Computed values

tetragonal lithium nitride hydride (Li4NH) in I4_1/a / DFT (PBE) / total magnetic moment per atom 0.00 Bohr magnetons per atom